DFT results

ScMnSi (space group P4/nmm), (100) surface, 9.4 Å film by TM → DOS within ~0.2 eV of EF 0.763 states/eV per atom, near-EF spin polarization -18.57 %, maximum local spin moment 2.762 Bohr magnetons